Formula  System  Theory  Remark  Length of the new N-Hf bond in the product [Å]
amorphous HfO2 with 6.7 F per nm²  reaction F* + HfCp(NMe2)3 → NMe2* + Hf(C5H5)F(NMe2)2 (HfCp(NMe2)3 = (cyclopentadienyl)tris(dimethylamido)hafnium), 1.19 nm² cell  r²SCAN+rVV10  one patch of a glass that a learned potential made; the slab has a lower form  2.01